DFT results

When a surface Ru atom (bonded to H and 9 Ru, and to Al of the adsorbate; 1.2 Å below the adsorbate-free surface's top heavy atom; one of 2 alike) beside reacted AlH3(NMe3) (split into C3H11AlN (on O and Ru) and H (on Ru)) on Ru(0001) with a quarter monolayer of atomic oxygen adsorbed at hcp hollows in a (2×2) arrangement (areal coverage of 0.99 per square nanometer) is calculated with RPBE ΔSCF on r2SCAN+rVV10 geometries (remark: its lab check passed, but had no case like this; other products may be lower), the Ru 3d5/2 binding energy (referenced to the Fermi level, calibrated to one measured line) is 279.73 eV and the Ru 3d5/2 chemical shift referenced to the substrate's own Ru 3d5/2 line is -0.27 eV.